{"formula": "Mo(110), with half a layer of O in threefold hollows (2×1)", "case": "band of the antisymmetric Mo-O stretch of O bonded to three Mo (the lower in wavenumber of 2 such; 8 modes per cell), 1.1 nm² supercell", "xc": "r2SCAN+rVV10", "remark": "such values missed their lab check in r2SCAN+rVV10", "mean harmonic wavenumber weighted by IR intensity [cm-1]": 384}
{"formula": "Si(OEt)4 adsorbed on Si(111), with one CH3 on each top Si atom", "case": "associative (non-dissociative) adsorption at 0.87 nm⁻²", "xc": "HSE06-D3//r2SCAN+rVV10", "remark": "not checked against measurements", "adsorption energy E_ads (negative = exothermic) [eV]": -0.62}
{"formula": "gas-phase reaction [TaH5]2 → 2 TaH5", "xc": "ωB97M-V//PBE0-D3(BJ)", "remark": "not checked against measurements", "ΔH_diss(298 K) [kJ mol⁻¹]": 283.6, "reaction free energy at 298 K and 1 bar [kJ mol⁻¹]": 232, "reaction free energy at 500 K and 1 bar [kJ mol⁻¹]": 197, "reaction free energy at 700 K and 1 bar [kJ mol⁻¹]": 161}
{"formula": "wurtzite GaN", "case": "Mo_Ga defect, charge-state-specific ground-state geometry", "xc": "HSE06", "remark": "not checked against measurements", "ε(+3/+2) − E_VBM at ΔV/V = -1.5% (hydrostatic) [eV]": 0.787, "ε(+3/+2) − E_VBM at ΔV/V = +1.5% (hydrostatic) [eV]": 0.876, "(+3/+2) charge transition level above the VBM at -2% biaxial strain in the (001) plane [eV]": 0.681, "(+3/+2) charge transition level above the VBM at +2% biaxial strain in the (001) plane [eV]": 0.847, "thermodynamic transition level (+3/+2) relative to the valence band maximum, uniaxial stress along [100] giving -1% strain, energetically preferred orientation [eV]": 0.759, "thermodynamic transition level (+3/+2) relative to the valence band maximum, uniaxial stress along [100] giving +1% strain, energetically preferred orientation [eV]": 0.814}
{"formula": "formation of Nb(SiCl2F)F4 from NbF5 and SiCl2 via gas-phase insertion", "xc": "PW6B95-D3(BJ)//ωB97X-D3(BJ)", "remark": "the same calculation in ωB97M-V missed its lab check on transition metals' reaction enthalpies", "ΔH_rxn at 298 K [kJ mol⁻¹]": -118.0}
{"formula": "VSi2", "sg": "No. 180", "case": "randomly distributed Si vacancies, concentration 5% on the silicon sublattice, 3.2 per 100 sites overall", "xc": "r2SCAN on PBEsol geometries", "density of states at the Fermi level [states/(eV atom)]": 0.47}
{"formula": "La_Mo defect in an MIM stack of amorphous SiO2 between Mo(110) electrodes with an excess of 1.8 O/nm²", "case": "at interface 1, 1.6 Å away from the last atomic plane of the electrode, bonded to 6×Mo and 2×O, 8.9×10¹³ cm⁻²", "xc": "PBEsol", "remark": "one site in one model; the defect moves or rebonds away from this site", "atoms-in-molecules (AIM) net charge on the lanthanum atom [e]": 1.68}
{"formula": "reaction Ru(acac)* → Ru* + acac* on Ru/Si-terminated CsCl-type RuSi(110)", "case": "acac: acetylacetonate", "xc": "harmonic transition-state theory on optB88-vdW//rev-vdW-DF2", "remark": "the same calculation in rev-vdW-DF2 missed its lab check on barriers", "log10 of the forward rate constant in s⁻¹ at 200 °C": 3.3, "log10 of the forward rate constant in s⁻¹ at 300 °C": 4.9, "log10 of the forward rate constant in s⁻¹ at 400 °C": 6.1, "log10 of the reverse rate coefficient in s⁻¹ per surface site at 300 °C, for unit coverages of the reacting species": 12.2}